Simulation summary

According to HSE06, F interstitial in amorphous In<sub>2</sub>O<sub>3</sub> (mean over 7 sites with 2 In around the defect's anion, Fermi level at the conduction band minimum, against ½F2) (remark: a learned potential made the glass; not checked against measurements) has an energy of formation for charge state -1 of -2.54 eV.
At the PBEsol in Quantum ESPRESSO on r2SCAN+rVV10 geometries level, a shorted ZrO<sub>2</sub>-based FeCAP (Pca21 phase, (001) orientation) with CoSi<sub>2</sub>(001) electrodes terminated by silicon (ferroelectric: 8 cation layers, single domain, electrodes: fluorite-type CoSi<sub>2</sub> strained to the ferroelectric, interfaces: abrupt, polarization reference: cubic fluorite) (remark: not checked against measurements) shows an E<sub>⊥</sub> in the film (normal to the film plane, negative if opposing P) of 0.0 MV/cm.
At the r2SCAN+rVV10 level, bare RuAl(110) following hydrogen adsorption, 12.0 × 10¹⁴ cm⁻² H added (simulation cell with a 1.00 nm² cross-section parallel to the surface) (remark: from a provisional projection; r2SCAN+rVV10's magnetism here may be an artefact) shows a mean H-Ru ICOHP (added H bonded to 1 Al and 2 Ru) of -1.71 eV, a mean H-Ru bond order ICOBI (added H bonded to 1 Al and 2 Ru) of 0.25, a mean H-Al ICOHP (added H bonded to 1 Al and 2 Ru) of -2.27 eV and a mean H-Al bond order ICOBI (added H bonded to 1 Al and 2 Ru) of 0.29.
At the transition-state theory on RPBE//r2SCAN+rVV10 level, the reaction Si2H6(g) + H* → SiH3* + SiH4(g) (exchange with a surface group; the molecule's Si atom gives one of its own H atoms to the leaving group, and takes the surface's) at a surface Ge atom on H-terminated Ge(110) (cell cross-section 1.36 nm² parallel to the surface) (remark: not checked against measurements) shows a log10 of the number of barrier crossings per second per free site from the gas at 1 Torr, 300 °C of -13.6, a log10 of the number of barrier crossings per second per free site from the gas at 1 Torr, 400 °C of -11.1 and a log10 of the number of barrier crossings per second per free site from the gas at 1 Torr, 500 °C of -9.3.
At the collision-limit rate theory on PW6B95-D3(BJ)//ωB97X-D3(BJ) level, the gas-phase protolysis CuCl + (CH3)3CNH2 → Cu((CH3)3CNH) + HCl (remark: the same calculation in ωB97M-V missed its lab check on rates; no saddle was found, and the real rate may be far lower; the pair may be trapped as a complex) shows an upper bound on log10 k<sub>HPL</sub> at 100 °C (k in cm³/molecule/s) of -28.6, an upper bound on log10 k<sub>HPL</sub> at 200 °C (k in cm³/molecule/s) of -24.6, an upper bound on log10 k<sub>HPL</sub> at 300 °C (k in cm³/molecule/s) of -21.9 and an upper bound on log10 k<sub>HPL</sub> at 400 °C (k in cm³/molecule/s) of -20.1.
According to r2SCAN ΔSCF on r2SCAN+rVV10 geometries, a Co atom (bonded to 7 C, and to Rh of the surface) of intact adsorbed CoCp(CO)2 on pristine Rh(111) (surface coverage 1.01 nm⁻²) (remark: not checked against measurements; at best metastable, as a reacted form is lower; less sure for a transition metal in a compound) has a core-level Co 2p3/2 binding-energy shift (relative to Co bonded to 7 C in gaseous CoCp(CO)2, after adding the adsorbate-free surface's work function) of -2.61 eV, an initial-state part of the Co 2p3/2 shift (relative to Co bonded to 7 C in gaseous CoCp(CO)2, after adding the adsorbate-free surface's work function) of 0.74 eV and a final-state (screening) part of the Co 2p3/2 shift (relative to Co bonded to 7 C in gaseous CoCp(CO)2, after adding the adsorbate-free surface's work function) of -3.35 eV.
At the a collision-limit estimate on CCSD(T)//PBE0-D3(BJ) level, the gas-phase reaction SiMe(NH2)3 → SiMe(NH2)2 + NH2 (remark: not checked against measurements) shows an upper limit of log10 k∞ (k∞ in s⁻¹) at 200 °C of -32.0, an upper limit of log10 k∞ (k∞ in s⁻¹) at 300 °C of -23.1 and an upper limit of log10 k∞ (k∞ in s⁻¹) at 400 °C of -16.8.
According to HSE06 on r2SCAN geometries, C on Ga's site at the Ga core of the 90° Shockley partial in GaAs [F-43m, No. 216] (Burgers vector 1/6⟨112⟩, line along ⟨110⟩, glide plane (111), core structure: glide set, with the double-period reconstruction, one defect per 16.0 Å of line) (remark: not checked against measurements) has a most stable charge state at the dislocation core with the Fermi level at mid-gap of 1 e, an equilibrium charge state q in the bulk for E<sub>F</sub> = E<sub>VBM</sub> + E<sub>g</sub>/2 of 1 e, an ε(+1/0) − E<sub>VBM</sub> in the bulk of 1.20 eV and an ε(0/-1) − E<sub>VBM</sub> in the bulk of 1.21 eV.
At the RPBE level, a-Al<sub>2</sub>O<sub>3</sub>/a-InGa<sub>3</sub>Zn<sub>2</sub>O<sub>8</sub> interface with a nearby oxygen vacancy (1.2 Å into the amorphous Al2O3 from interface 1, total charge 0, reaction: the O vacancy + H2 → 2 H on its cations) (remark: one path at one site in one model; not checked against measurements) shows a relative energy of the initial state (zero: separated neutral site and H<sub>2</sub> gas molecule) of 1.03 eV and an apparent reaction barrier measured from the isolated neutral site and gaseous H<sub>2</sub> of 1.63 eV.
According to scalar-relativistic CCSD(T), an isolated N⁰–Lu⁰ atom pair (lowest electronic state found, unrestricted calculation) (remark: less sure, as one determinant describes the pair poorly; unlike r2SCAN's) has a net number of unpaired spins at a separation of 1.4 Å of 0.00.
According to r2SCAN, polar orthorhombic (Pca21) ZrO2 with Ge on 6.25% of the cation sites ((001) film at 0% biaxial strain, one quasi-random Zr30Ge2O64 cell) (remark: not checked against measurements) has an ε<sub>r</sub>^S (static, mean) of 28.0, an out-of-plane static dielectric constant at fixed strain of 32.3, a mean high-frequency relative permittivity of 4.97, a clamped static relative permittivity along a (long axis) of 20.7, an ε<sub>22</sub>(0), electronic plus ionic, at fixed strain of 31.0 and a clamped static relative permittivity along the polar axis c of 32.3.
According to r2SCAN, a Ga atom (neighbours O at 1.86, 1.86, 1.89 and 1.94 Å; nearest metal Ga at 3.09 Å; 4.28 Å from the defect) at an O vacancy (charge +1; the missing O was bonded to 2 Ga and 2 Zn; nearest metals Ga at 1.8 Å, Ga at 2.0 Å, Zn at 2.5 Å, Zn at 2.5 Å and Zn at 2.8 Å) in a-GaZnO (Ga:Zn = 2:1) (remark: not checked against measurements; a learned potential made the glass; this method's Ga and In couplings were 30 to 70% too small in two measured radicals; the isotropic part lacks core polarization; this form is never the stable one in HSE06) has an isotropic component of the ⁶⁹Ga hyperfine coupling tensor of 429 MHz, a smallest-magnitude principal component of the ⁶⁹Ga HFC tensor of 421 MHz, a ⁶⁹Ga hyperfine coupling A<sub>yy</sub> (intermediate-magnitude principal value) of 421 MHz and a largest-magnitude ⁶⁹Ga A-tensor principal component of 445 MHz.